Q: What does PBEsol give for a Ru dopant on a Mo site in La₂MoO₆ (space group I4₁/acd) (substituted fraction x = 1/4)?
A: The calculated gap between filled and empty levels is 0.476 eV.

Q: What does HSE06 give for a Cd dopant on an In site (site 1 of 5) in In₅GaPSb₅ (space group Cm) (substituted fraction x = 1/15)?
A: The calculated gap between filled and empty levels is 0.000 eV.

Task: estimate the B1WC result for a Sb dopant on a vanadium site (next to 3 S and 3 Se) in V₂Pt₂S₃Se₅ (space group P1) (substituted fraction x = 1/4) (remark: doubtful: the moment doesn't fit the electron count, so bands are partly filled on this k-mesh).
Answer: calculated gap between filled and empty levels 0.000 eV, net spin moment of the cell 3.5 μB and largest spin moment on one atom 1.630 μB

Task: estimate the HSE06 result for a Sn dopant on a Pd site in SrZrPdTe₃ (space group P2₁/m) (substituted fraction x = 1/4).
Answer: calculated gap between filled and empty levels 0.000 eV

Task: estimate the PBEsol result for a Ge dopant on an Al site (site 3 of 4) in GaAl₂N₂P (space group P1) (substituted fraction x = 1/8).
Answer: calculated gap between filled and empty levels 0.000 eV

Q: What does DD-RSH-CAM give for a Ge dopant on a W site in zinc tungstate (space group P2/c) (substituted fraction x = 1/4)?
A: The calculated gap between filled and empty levels is 4.239 eV, the net spin moment of the cell is 2 μB and the largest spin moment on one atom is 0.790 μB.

Task: estimate the LDA result for an I dopant on a S site (5-fold site) in RbAlS₂ (space group Ama2) (substituted fraction x = 1/16).
Answer: calculated gap between filled and empty levels 0.248 eV

Q: What does evGW0@PBEsol give for a neutral missing O atom (next to 3 Li and 3 Ta) in lithium orthotantalate (space group I4̄3m) (periodic cell with 32 atoms)?
A: The calculated gap between filled and empty levels is 3.597 eV.

Q: What does HSE06 give for As substituting for Te in RbAuTe (space group P63/mmc) (1 in 8)?
A: The calculated gap between filled and empty levels is 0.000 eV.

Q: What does r2SCAN+rVV10 give for ReSi11N16 (space group P1)?
A: The calculated gap between filled and empty levels is 0.677 eV.

Task: estimate the optB88-vdW result for a Re dopant on a Sn site in kesterite CZTSe (space group I4̄) (substituted fraction x = 1/5).
Answer: calculated gap between filled and empty levels 0.000 eV

Task: estimate the r2SCAN+rVV10 result for a P dopant on an O site (next to 1 W) in monoclinic magnesium tungsten oxide (substituted fraction x = 1/16).
Answer: calculated gap between filled and empty levels 1.023 eV

Q: What does DSH give for a neutral Ti vacancy in Na2TiTeO6 (space group R3) (40-atom cell)?
A: The calculated gap between filled and empty levels is 0.000 eV, the net spin moment of the cell is 4 μB and the largest spin moment on one atom is 0.753 μB.

Q: What does r2SCAN give for Mo substituting for Zr in ZrS (space group I41md) (1 in 18)?
A: The calculated gap between filled and empty levels is 0.000 eV.

Task: estimate the r2SCAN+rVV10 result for a Sn dopant on a vanadium site in calcium metavanadate (space group C2/c) (substituted fraction x = 1/8).
Answer: calculated gap between filled and empty levels 1.230 eV

Q: What does r2SCAN+SOC give for a Te dopant on a Bi site in RbGaBiH (space group P3m1) (11.1% Te-doped)?
A: The calculated gap between filled and empty levels is 0.000 eV.

Q: What does HSE06 give for a neutral Sb interstitial in Ga4AsSb3 (space group Cm) (32-atom cell)?
A: The calculated gap between filled and empty levels is 0.000 eV.

Task: estimate the SCAN+rVV10 result for a N dopant on a Se site (next to 2 Pd and 1 Sn) in PdSnSe₄ (space group C2/m) (substituted fraction x = 1/24).
Answer: calculated gap between filled and empty levels 0.166 eV

Q: What does HSE06 give for a vanadium dopant on a Hf site in GeHfO₃ (space group R3m) (substituted fraction x = 1/9)?
A: The calculated gap between filled and empty levels is 2.758 eV, the net spin moment of the cell is 1 μB and the largest spin moment on one atom is 0.834 μB.

Task: estimate the RS-DDH result for a neutral Zr-on-Rh antisite in ZrRhAs (space group F-43m) (24-atom cell) (remark: doubtful: the moment doesn't fit the electron count, so bands are partly filled on this k-mesh).
Answer: calculated gap between filled and empty levels 0.000 eV, net spin moment of the cell 2.5 μB and largest spin moment on one atom 0.588 μB

Task: estimate the TM result for a N dopant on an O site (site 6 of 8) in Ga₃AlSiO₈ (space group Cm) (substituted fraction x = 1/16).
Answer: calculated gap between filled and empty levels 1.200 eV

Task: estimate the r2SCAN+D3(BJ) result for InSb₅Te₉ (space group P3m1).
Answer: calculated gap between filled and empty levels 0.071 eV

Q: What does PBEsol give for a Mg dopant on an Ag site in BaAgBi (space group P4/nmm) (substituted fraction x = 1/8)?
A: The calculated gap between filled and empty levels is 0.000 eV.

Task: estimate the HSE06 result for As substituting for Sn in SrSn2 (space group P-3m1) (1 in 18).
Answer: calculated gap between filled and empty levels 0.000 eV